{"formula": "LiCaMg3B3N6", "sg": "R-3m, no. 166", "xc": "PET-OMat-S (machine-learned potential)", "remark": "doubtful: the cell and its end members may not have kept one structure", "energy relative to the composition-weighted average of LiCa4B3N6 and LiMg4B3N6 in their Im-3m forms [meV per atom]": -17.90}